Computed values

## glassy InGaZnO$_4$, In atom (neighbours O at 2.05, 2.09, 2.24 and 2.34 Å; H at 1.75 Å; nearest metal In at 3.17 Å; 1.75 Å from the defect) at an O vacancy holding two H (charge 0; as two H on metals; the missing O was bonded to 2 In and 1 Zn; nearest metals In at 2.0 Å, In at 2.4 Å, Zn at 3.2 Å, Ga at 3.3 Å and Ga at 3.6 Å)
HSE06 ΔSCF on r2SCAN geometries results
remark: not checked against measurements; a learned potential made the glass
XPS chemical shift ΔE$_b$ of the In 3d level relative to its mean in the defect-free film: 0.22 eV